Computed values

formula  space group  method  remark  formation energy [eV/atom]  measured
orthorhombic InGaBP3  Imm2  LDA  -  -0.1  -
B20 ReSi  -  LDA  -  -0.3  formation enthalpy = -52.7 kJ/mol (cubic, 298 K, uncertainty 20.9 kJ/mol)
trigonal Hg2Cd4SeTe5  P3m1  GAM  -  -0.3  -
monoclinic Mg3Zn2STe4  Cm  vdW-DF3-opt1  doubtful: it includes the strain energy of another functional's geometry  -0.8  -
monoclinic CrAuSe4  P2/m  HSE06  -  -0.4  -
rhombohedral ZnHg3Te4  R3m  PBEsol  -  -0.2  -
tetragonal RbNaMg2P2  P4mm  PBEsol+D3(BJ)  -  -0.7  -
orthorhombic InB3P2Sb2  Cmm2  r²SCAN  -  0.3  -